DFT results

Task: estimate the HSE06 on r2SCAN geometries result for a Zn atom (bonded to 5 O; 2.73 Å from the defect) at interstitial H (charge -1; as H on metal; nearest metals Ga at 1.5 Å, Zn at 2.7 Å, Ga at 2.8 Å, Ga at 3.0 Å and In at 3.0 Å) in low-density amorphous InGaZnO4 (5.24 g/cm³) (remark: such values missed their lab check; a learned potential made the glass; usually not the lowest form at this charge).
Answer: ⁶⁷Zn NQCC (C_Q) -21.5 MHz